[r2SCAN on HSE06 geometries] α-Al2O3 (space group R-3c), Y on Al's site next to Zr on Al's site, charge -1, spin 1, about C1 symmetry, nucleus: Al with 6 O at 1.84 to 2.02 Å, 3.55 Å from the atom with the most spin: ²⁷Al quadrupolar coupling constant = -7.19 MHz, Voronoi spin population of the atom = 0.004 electrons